When InAlGa2P4 [Pmm2] is calculated with r²SCAN, the static ε_r is 11.
When cubic NaCaAs [F-43m, #216] is calculated with r²SCAN, the static ε_r is 9.
When rhombohedral KAgF6 [R-3m, #166] (at 6 GPa) is calculated with PBEsol (remark: doubtful), the static ε_r is 5.
We ran PBEsol on LaPtSbO6 [P312] (+1.6% biaxial strain in the (0001) plane, other dimensions held) and found that its static ε_r is 15.
When rhombohedral Ba4As2HBr [R-3m, #166] (+3% biaxial strain in the (0001) plane) is calculated with r2SCAN+D4, the static ε_r is 15.
When rhombohedral Mg4ZnSe5 [R3m, #160] (at 3 GPa) is calculated with PBEsol, the static ε_r is 8.
We ran PBEsol on trigonal RbZnAlBr6 [P312, #149] and found that its static ε_r is 8.
When hexagonal KO [P63/mmc, #194] is calculated with LDA, the static ε_r is 9.
We ran PBEsol on rhombohedral Cd3MgS3Se [R3m, #160] and found that its static ε_r is 9.
We ran PBEsol on cubic perovskite CsMgCl3 [Pm-3m, #221] (at 1 GPa) and found that its static ε_r is 8.
We ran PBEsol on tetragonal MgHgZn2S4 [I-42m, #121] and found that its static ε_r is 10.
When MgZn3S4 [P-4m2] is calculated with PBEsol, the static ε_r is 8.
We ran PBEsol on HP-Bi2O3 (+0.8% biaxial strain in the (0001) plane) and found that its static ε_r is 46. In the lab, unstrained Bi2O3 (P21/c) shows a static permittivity of 18.2 (298 K, at 2 MHz).
When orthorhombic Cs2PdBr3Cl [Amm2, #38] is calculated with PBEsol, the static ε_r is 5.
We ran PBEsol on BaSr5Si2O10 [Fmm2] and found that its static ε_r is 32.
When orthorhombic Bi2SiO5 [Cmc21, #36] (+1.2% shear strain between [001] and [010]) is calculated with r²SCAN, the static ε_r is 34. As measured, unstrained Bi2SiO5 (orthorhombic, Cmc21) has a static permittivity of 30.
We ran r²SCAN on rhombohedral Li2LuO6I [R-3, #148] (at 8 GPa) and found that its static ε_r is 12.
We ran PBEsol on tetragonal CuAl3P2Se2 [P-4m2, #115] (+1% biaxial strain in the (001) plane) (remark: doubtful) and found that its static ε_r is 10.
When cubic CaTe [F-43m, #216] (at 1.5 GPa) is calculated with PBEsol, the static ε_r is 6.
When monoclinic PbNb2O6 [C2/m, #12] is calculated with PBEsol, the static ε_r is 29. In experiments on PbNb2O6 (Amm2), the static permittivity is 225 (piezoelectric ceramic).
When rhombohedral InGa3N4 [R3m, #160] is calculated with r²SCAN (remark: doubtful), the static ε_r is 11.
When monoclinic Ba5SrSe2Te4 [C2/m, #12] is calculated with PBEsol, the static ε_r is 15.
We ran r²SCAN on CsICl2 [R-3m] and found that its static ε_r is 8.
We ran r²SCAN on monoclinic MgHg2Zn3S6 [Cm, #8] and found that its static ε_r is 11.